crystal & system & functional & remark & NQCC C_Q for ¹⁷O [MHz] & quadrupole asymmetry parameter η \\
\hline
underdense amorphous InGaZnO$_4$ of density 5.53 g/cm³ & O atom (bonded to 2 In and 1 Ga; 3.82 Å from the defect) at an O vacancy holding two H (charge +2; as one H on metal and a hydroxyl; the missing O was bonded to 1 In, 1 Ga and 1 Zn; nearest metals Zn at 1.9 Å, In at 2.1 Å, Ga at 2.7 Å, Zn at 3.4 Å and Zn at 3.4 Å) & r2SCAN & such values missed their lab check; a learned potential made the glass & 3.71 & 0.50 \\